When a Si dangling bond (backed by three Si, a model of the Pb1 centre) near the interface of Si4O5N2 on a Si(001) substrate (1.0 Å into the Si from interface 2, total charge 0, reaction: Si• + NH3 → Si-NH2 + H) is calculated with LC-ωPBE (remark: one path at one site in one model; the bonds that change differ from those named; the released atom ends up bonded, not free; not checked against measurements), the energy change from the isolated neutral dangling bond and gaseous NH3 to the final state is 0.69 eV. We ran DFT-HSE06 on a Si dangling bond (backed by two O and one Si) near the interface of SiO2 on Si(111) (1.4 Å into the amorphous SiO2 from interface 1, total charge 0, reaction: Si• + NH3 → Si-NH2 + H) (remark: one path at one site in one model; the released atom ends up bonded, not free; an end point may not be fully relaxed; the path dips below its end; not checked against measurements) and found that its energy change from the isolated neutral dangling bond and gaseous NH3 to the final state is -0.58 eV.